{"compound": "K2PdBr4F2", "space_group": "C2/m", "method": "r²SCAN+rVV10", "electron effective mass [electron masses]": 0.73}
{"compound": "Cs4CeAc3S8", "space_group": "R-3m", "method": "r²SCAN+rVV10", "electron effective mass [electron masses]": 1.40}
{"compound": "KAgCl2 (potassium dichloroargentate)", "space_group": "Cmcm", "method": "r²SCAN+rVV10", "electron effective mass [electron masses]": 0.44}
{"compound": "C2H8BiGeNS4", "space_group": "P21", "method": "r²SCAN+rVV10", "electron effective mass [electron masses]": 1.30}
{"compound": "C15H17NO3", "space_group": "P21", "method": "r²SCAN+rVV10", "electron effective mass [electron masses]": 3.50}
{"compound": "KIF", "space_group": "I4/mmm", "method": "r²SCAN+rVV10", "electron effective mass [electron masses]": 0.97}
{"compound": "CsCaGaS3", "space_group": "Cmcm", "method": "r²SCAN+rVV10", "electron effective mass [electron masses]": 0.44}
{"compound": "Li2CuSiS4", "space_group": "Pmn21", "method": "r²SCAN", "electron effective mass [electron masses]": 9.40}